Computed values

BaZrO3 (space group R-3) / r²SCAN / static permittivity 15; vs experiment: BaZrO3 (perovskite, Pm-3m): static permittivity = 40 (ceramic)
NPSc2 (space group P4/mmm, #123), at 1.5 GPa / optB88-vdW / volume 15 Å³/atom
ordered CaSi0.5Ge0.5O3 (space group Fm-3m, #225), on the lattice of Sr2SiGeO6 / r²SCAN (remark: without LO-TO splitting) / top optical phonon 832 cm-1
MnRhPtAl (space group F-43m) / rSCAN / net moment 1.2 μB/atom